DFT results

compound, symmetry, system, functional, remark, result
VSi2, P6222, 0.2 at.% excess Si, RPBE + dilute-defect thermodynamics, the same calculation in r2SCAN missed its lab check on diffusion in compounds; a lower path may exist, "apparent activation energy for diffusion parallel to c by the V vacancy mechanism at 300 °C, formation and migration energies combined 4.51 eV; effective activation energy for diffusion along c via the Si antisite-vacancy pair at 300 °C (formation + migration) 4.20 eV"
Al3V, I4/mmm, "0.2 at.% excess V, D022 structure", RPBE + dilute-defect thermodynamics, the same calculation in r2SCAN missed its lab check on diffusion in compounds; uses lower magnetic states in which it wasn't relaxed, "effective Ea of diffusion by the V vacancy mechanism at 300 °C, basal plane, sum of formation and migration energies 5.51 eV; effective activation energy for diffusion in the basal plane via the Al antisite-vacancy pair at 300 °C (formation + migration) 8.48 eV; effective activation energy for diffusion in the basal plane via the V antisite-vacancy pair at 300 °C (formation + migration) 2.15 eV"